DFT (PBEsol) run on LaPt2Au2 (Immm) finished: ΔH_f = -0.53 eV atom⁻¹
AM05 run on Cs2Ge3Te5 (C2/m) (remark: doubtful: it includes the strain energy of another functional's geometry) finished: ΔH_f = -0.47 eV atom⁻¹
DFT (LDA) run on LaLu3W6O24 (P1) (remark: doubtful: it includes the strain energy of another functional's geometry) finished: ΔH_f = -2.95 eV atom⁻¹
PET-MAD-S 1.6 (machine-learned potential) run on Ru6TaHf5 (Immm) finished: ΔH_f = -0.80 eV atom⁻¹